Calculated properties

N on O's site in a stack of amorphous HfO2 between Ru(0001) electrodes, 4.9 Å from the electrode's outer plane at interface 1, in the amorphous HfO2, at a site bonded to 3 Hf, 10.5×10¹³ per cm² by LAK (remark: one site in one model) => defect charge q for the Fermi level at that of the electrode -1 e, electron transfer to the electrode from the defect (QTAIM/Bader), number of electrons -0.41, Bader charge on N -1.74 e
substitutional C at the O site in an amorphous Al$_2$O$_3$ stack between TiN(001) electrodes with 5.2 extra O/nm², interface 1, a-Al$_2$O$_3$ side, 8.7 Å from the electrode's surface plane, site bonded to 3 Al, 8.6×10¹³ /cm² by r²SCAN (remark: one site in one model; includes another atom's leaving its site) => defect charge q for the Fermi level at that of the electrode 2 e, electron transfer to the electrode from the defect (QTAIM/Bader), number of electrons 0.72, Bader charge on C -0.29 e, nearest-neighbor distance of the C atom, to O 1.300 Å
Ti_Hf defect in an a-HfO$_2$/a-SiO$_2$ stack between TiN(001) electrodes with 1.7 surplus O/nm², 11.4 Å from the electrode's outer plane at interface 1 (with the amorphous HfO2) and 0.8 Å from the boundary between the oxides, in the amorphous HfO2, at a site bonded to 6 O, 8.6×10¹³ per cm² by LAK (remark: one site in one model; the charge is unsure) => defect charge q for the Fermi level at that of the electrode -1 e